Calculated properties

Crystal; Method; Enthalpy of formation [eV per atom]
t-lanthanum vanadate; r2SCAN; -3.30